Simulation summary

IGZO (space group P2/m), F interstitial defect, Ga and Zn ordered in rows, charge +2, spin 3/2, about Cs symmetry, nucleus: O with 1 Ga at 1.90 Å and 2 Zn at 2.03 Å, with the most spin / r2SCAN on HSE06 geometries / e²qQ/h for ¹⁷O -7.33 MHz / integrated spin magnetization in the atom's Voronoi volume 0.536 electrons